## Ta$_{3}$O$_{6}$N (#8)
HSE06 with spin-orbit coupling where it matters, at 300 K results
conduction-band DOS effective mass from HSE06: 1.07 m_0